Computed values

compound, symmetry, system, method, remark, theoretical band gap [eV], experiment
Cd5Ag, P4/mmm, -, SCAN, -, 0.00, -
RuRh2Al3, P4/mmm, fixed RuCo2Al3 cell, MS1, -, 0.00, -
MgCdZn2Se4, P-42m, -, HSE06, -, 2.37, -
La2Rh4NiPdB2, I4/mmm, uniaxially strained by +1.5% along [001], PBEsol, -, 0.00, -
Hf2ZrSe2Te4, P3m1, uniaxially strained by +0.8% along [11-20], mBEEF, -, 0.00, -
Y2MnZnC, P4/mmm, -, HSEsol, -, 0.00, -
AgTeO, P1, (001)-plane biaxial strain: -2%, HSE12, -, 1.29, -
CaMg2Ga2N4, Cm, -, DD-PBE0+SOC, -, 3.04, -
A-lanthanum oxide, -, "under biaxial strain of +2.4% in the (10-10) plane, other dimensions fixed", HSE06, -, 5.16, unstrained La2O3 (P-3m1): band gap 6.0 eV
CaNiS2, Cmcm, -, HSE06, doubtful, 0.78, -
MnRhPtAu, Pmmm, -, PBEsol+DMFT, -, 0.00, -
Ag3Al, Cmmm, on the lattice of Zn3Al, PBEsol, -, 0.00, -
ZrCuGaSn, P-1, -, HSE06, -, 0.00, -
AlB4N5, I-4, (001)-plane biaxial strain: +1.5%, GFN1-xTB (tight binding), -, 4.61, -
Ca3PBr3, Pm-3m, -, DSH, -, 3.36, -
Y3FeSb, Pm-3m, -, LDA, -, 0.00, -
La2GaAl2Ge, P-6m2, -, HSE06, -, 0.00, -
MnFe2ZnN, P4/mmm, (110)-plane biaxial strain: +1%, r2SCAN+rVV10, -, 0.00, -
RbNbS3, Amm2, -, HSE06, -, 0.56, -
RbScGeBr3Cl3, P1, -, LAK, -, 3.33, -
ordered Na0.5Li0.5AuF4, C2/m, (001)-plane biaxial strain: +1.2%, PBE0, -, 5.34, -
NaSe (sodium diselenide), Cmce, -, r²SCAN, doubtful: it relaxed to a cell whose proportions differ from the given one's by over 8%, 1.46, -
AuZn5, P-62m, at p = 10 GPa, r²SCAN, -, 0.00, -
Hf3TaAl2, P-3m1, -, rev-vdW-DF2, -, 0.00, -
Ni3RhAl6, Amm2, -, LDA, -, 0.00, -
ZnGeTe2, R3m, -, rev-vdW-DF2, -, 0.89, -
4H-zinc sulfide, -, uniaxially strained by -0.8% along [0001], GLLB-SC, -, 3.73, "unstrained ZnS (4H, P63mc): band gap 3.85 eV"
Zn2SnTe2Se2, P2, -, r2SCAN+D3(BJ)-ATM, -, 0.17, -
Cu6AsN, Fm-3m, -, SOGGA11, -, 0.38, -
RbTaSCl4, C2, -, PBEsol+SOC, -, 2.24, -
Y2SeO5, Aem2, fixed Bi2SeO5 cell, PBEsol, -, 3.95, -
SrMg2N2, P-3m1, -, r2SCAN0, -, 4.06, -